First-principles data

## W on Ga's site with added F near the interface of amorphous SiO₂ on amorphous InGaZnO₄ (model 2), z = 2.5 Å into amorphous InGaZnO₄, with z = 0 at interface 1
HSE06 hybrid DFT results
remark: one site in one model; includes a wider rearrangement of the stack; a lower state of another sort isn't counted; not checked against measurements
binding energy (positive if bound) relative to a free F atom (Fermi level at the VBM of amorphous InGaZnO4): 1.77 eV
binding energy (positive if bound) relative to a free F atom (Fermi level at mid-gap of amorphous InGaZnO4): 3.08 eV
binding energy (positive if bound) relative to a free F atom (Fermi level at the CBM of amorphous InGaZnO4): 4.42 eV